DFT results

scandium aluminate (R-3, #148); DFT (r2SCAN); Sc-site Vzz 1.93 ×10²¹ V/m²; Sc quadrupolar asymmetry parameter ηQ 0.00; absolute value of the nuclear quadrupole coupling constant of scandium 10.3 MHz; highest ν_NQR(Sc) 2.20 MHz; Al-site Vzz 0.50 ×10²¹ V/m²; Al quadrupolar asymmetry parameter ηQ 0.00
Ba2Zn2P2O (C2/m); DFT (r2SCAN); Ba-site Vzz -3.63 ×10²¹ V/m²; Ba quadrupolar asymmetry parameter ηQ 0.32; absolute value of the nuclear quadrupole coupling constant of barium 20.7 MHz; highest ν_NQR(Ba) 10.5 MHz; Zn-site Vzz -3.46 ×10²¹ V/m²; Zn quadrupolar asymmetry parameter ηQ 0.67
Zr2WSi2 (P4/mbm, #127); DFT (r2SCAN); Zr-site Vzz -4.63 ×10²¹ V/m²; Zr quadrupolar asymmetry parameter ηQ 0.79; absolute value of the nuclear quadrupole coupling constant of zirconium 19.7 MHz; highest ν_NQR(Zr) 5.39 MHz; W-site Vzz 12.5 ×10²¹ V/m²; W quadrupolar asymmetry parameter ηQ 0.00
NaOs2F11 (I4/mcm); DFT (r2SCAN); Na-site Vzz 0.33 ×10²¹ V/m²; Na quadrupolar asymmetry parameter ηQ 0.01; absolute value of the nuclear quadrupole coupling constant of sodium 0.826 MHz; highest ν_NQR(Na) 0.413 MHz